RPBE//rev-vdW-DF2 run on AlH* → Al* + H* on CoAl(110) (Al/Co termination) (remark: this method puts whole depositions too far uphill) finished: energy change of the surface reaction, each species adsorbed on its own = -0.08 eV
harmonic transition-state theory on r²SCAN+rVV10//rev-vdW-DF2 run on CH3CCHCCH* → CH2CCHCCH* + H* on Al/Ir-terminated IrAl(110) (remark: the same calculation in rev-vdW-DF2 missed its lab check on barriers) finished: log10 of the forward rate coefficient in s⁻¹ at 200 °C = 3.1, log10 of the forward rate coefficient in s⁻¹ at 300 °C = 4.6, log10 of the forward rate coefficient in s⁻¹ at 400 °C = 5.7, log10(k_rev/s⁻¹) at 300 °C, per site at unit coverages = 5.1